Computed values

r2SCAN run on Ti3B2O [Cmmm] (remark: the magnetic order is undecided) finished: largest atomic moment = 0.26 μB, magnetisation = 0.00 T, size of the spin polarisation at Fermi level = 0.00 %, lead of parallel spins over the best other order = -1.8 meV per magnetic atom
r2SCAN run on Na13Nb4O17 [P-1] (remark: the magnetic order is undecided) finished: largest atomic moment = 0.85 μB, magnetisation = 0.03 T, lead of parallel spins over the best other order = 0.0 meV per magnetic atom
r2SCAN run on TiFe40Zn7 [Cm] (remark: the magnetic order is undecided) finished: largest atomic moment = 2.86 μB, magnetisation = 2.07 T, size of the spin polarisation at Fermi level = 57 %
r2SCAN run on KMo2O5 [Pnma] finished: largest atomic moment = 1.01 μB, magnetisation = 0.00 T, lead of parallel spins over the best other order = -118 meV per magnetic atom